First-principles data

Si-I, zinc–lithium defect pair (Zn<sub>Si</sub>–Li<sub>i</sub>), charge 0, spin 1/2, about C1 symmetry, nucleus: Si with 3 Si at 2.33 to 2.37 Å, 1 Zn at 2.45 Å and 1 Li at 2.65 Å, 3.85 Å from the atom with the most spin
functional: PBEsol on HSE06 geometries
remark: probably depends on the cell's size; the isotropic part lacks core polarization
²⁹Si a<sub>iso</sub>: -23.7 MHz
silicon-29 dipolar hyperfine coupling constant (A∥ − A<sub>iso</sub>)/2: -8.66 MHz

β-Si<sub>3</sub>N<sub>4</sub>, interstitial iridium atom, charge -2, spin 1/2, about C3h symmetry, nucleus: Si with 4 N at 1.71 to 1.74 Å, 3.98 Å from the atom with the most spin, mean of 6 alike
functional: DD-PBE0 on HSE06 geometries
remark: this charge is never the stable one; the isotropic part lacks core polarization
²⁹Si a<sub>iso</sub>: 1.08 MHz
silicon-29 dipolar hyperfine coupling constant (A∥ − A<sub>iso</sub>)/2: -0.34 MHz

4H-SiC, aluminum–boron defect pair (Al<sub>Si</sub>–B<sub>C</sub>), 4H polytype, charge -1, spin 1/2, on the hexagonal site of Si and the quasi-cubic site of C, about Cs symmetry, nucleus: Si with 3 C at 1.89 to 1.90 Å and 1 B at 1.91 Å, 1.91 Å from the atom with the most spin
functional: PBEsol on HSE06 geometries
remark: the isotropic part lacks core polarization
²⁹Si a<sub>iso</sub>: 16.0 MHz
silicon-29 dipolar hyperfine coupling constant (A∥ − A<sub>iso</sub>)/2: 0.46 MHz